DFT results

[HSE06 hybrid DFT] wurtzite GaN (space group #186), Sc-on-Ga substitution complexed with a Li-on-Ga substitution, charge 0, spin 1, about Cs symmetry, nucleus: N with 3 Ga at 1.94 to 1.96 Å and 1 Li at 2.22 Å, with the most spin, mean of 2 alike: ¹⁴N A-tensor eigenvalue of smallest magnitude = -4.31 MHz, ¹⁴N HFC principal value Aii (second largest in magnitude) = -4.68 MHz, ¹⁴N hyperfine A-tensor eigenvalue with the largest absolute value = 48.2 MHz, core spin-polarisation contribution to the ¹⁴N Fermi contact term = -17.9 MHz
[HSE06 hybrid DFT] wurtzite AlN, Al vacancy complexed with an Y-on-Al substitution, charge -2, spin 1/2, about Cs symmetry, nucleus: N with 3 Al at 1.86 Å, with the most spin: ¹⁴N A-tensor eigenvalue of smallest magnitude = -11.0 MHz, ¹⁴N HFC principal value Aii (second largest in magnitude) = -11.0 MHz, ¹⁴N hyperfine A-tensor eigenvalue with the largest absolute value = 98.8 MHz, core spin-polarisation contribution to the ¹⁴N Fermi contact term = -36.5 MHz